crystal  space group  functional  result
ordered K0.4Na0.6I  C2/m  r²SCAN+rVV10  electrons per atom (filled shells, K 3p) 6.0; band centre from the valence band top (filled shells, K 3p) -12.65 eV; electrons per atom (filled shells, I 5p) 5.7; band centre from the valence band top (filled shells, I 5p) -0.95 eV
Ca6SbO8  Fm-3m  DFT (r2SCAN)  interband ε2 (3 eV) 1.2; interband ε2 (5 eV) 0.43